Simulation summary

Task: estimate the rev-vdW-DF2 on r²SCAN+rVV10 geometries result for Y adatom on free-standing DV-graphene with 4 rim C atoms exchanged for O (remark: the same calculation in r2SCAN+rVV10 missed its lab check).
Answer: binding energy at the global-minimum site with respect to the free atom, positive if bound 4.61 eV, energy of the transition state for crossing the sheet, with the free atom as zero -2.92 eV, energy of the most strongly bound site measured from the adatom state on the pristine sheet -2.91 eV and ΔETS for passing through the sheet (ref. adatom on pristine sheet) -1.23 eV

Q: What does r²SCAN+rVV10 on rev-vdW-DF2 geometries give for one Ru atom on free-standing monolayer 1H-NbS2 with one S vacancy in the upper face (remark: this method missed its lab check; noisy, as this method makes the sheet falsely magnetic)?
A: The binding energy at the global-minimum site with respect to the free atom, positive if bound is 5.30 eV, the energy of the transition state for crossing the sheet, with the free atom as zero is -3.22 eV, the energy of the most strongly bound site measured from the adatom state on the pristine sheet is -0.77 eV and the ΔETS for passing through the sheet (ref. adatom on pristine sheet) is 1.31 eV.

Q: What does r²SCAN+rVV10 give for one Li atom on free-standing graphene with a divacancy whose 4 rim atoms are each terminated by one H (remark: this method missed its lab check)?
A: The binding energy at the global-minimum site with respect to the free atom, positive if bound is 1.49 eV, the energy of the transition state for crossing the sheet, with the free atom as zero is -0.83 eV, the energy change on moving one Li atom from the bulk to its most stable site is 0.13 eV, the E_f of the penetration transition state (μ_Li = bulk Li) is 0.79 eV, the energy of the most strongly bound site measured from the adatom state on the pristine sheet is -0.11 eV and the ΔETS for passing through the sheet (ref. adatom on pristine sheet) is 0.55 eV.

Q: What does rev-vdW-DF2 on r²SCAN+rVV10 geometries give for an isolated W atom on suspended defect-free single-layer h-BN, strained 4% biaxially in tension (remark: the same calculation in r2SCAN+rVV10 missed its lab check)?
A: The binding energy at the global-minimum site with respect to the free atom, positive if bound is 0.44 eV and the energy of the transition state for crossing the sheet, with the free atom as zero is 2.18 eV.

Task: estimate the DFT (r2SCAN) result for the H-H pair (interstitial H) in Cu in Fm-3m (108-site supercell, 3.59 Å apart, sharing 1 host neighbour, each H beside 6 Cu) (remark: not checked against measurements).
Answer: binding energy Eb (positive values indicate an attractive interaction) -0.045 eV

Task: estimate the r²SCAN+rVV10 result for an isolated Ag atom on suspended defect-free single-layer 2H-WSe₂, strained 6% biaxially in tension (remark: this method missed its lab check; may not be converged).
Answer: binding energy at the global-minimum site with respect to the free atom, positive if bound 0.85 eV, energy of the transition state for crossing the sheet, with the free atom as zero 0.89 eV, energy change on moving one Ag atom from the bulk to its most stable site 2.31 eV and E_f of the penetration transition state (μ_Ag = bulk Ag) 4.06 eV

Q: What does PBEsol on rescaled r²SCAN geometries give for the Mn-Mn pair (Mn on Al's site) in Al in No. 225 (supercell, N_sites = 108) (remark: the same calculation in r2SCAN missed its lab check on indium's pairs in Cu and Ag; takes r2SCAN's k-mesh correction, which is too large for this functional; may not be converged with the k-mesh)?
A: The binding energy Eb in the most energetically favorable arrangement identified (positive values indicate attraction) is 0.081 eV.

Task: estimate the RPBE on r²SCAN+rVV10 geometries result for single Hf atom on freestanding 1T-ZrS₂ monolayer with one S vacancy in the top S layer (remark: the same calculation in r2SCAN+rVV10 missed its lab check; a lower state that displaces an atom of the sheet isn't counted; a site away from the opening is lower).
Answer: binding energy at the global-minimum site with respect to the free atom, positive if bound 5.03 eV and energy of the most strongly bound site measured from the adatom state on the pristine sheet -0.06 eV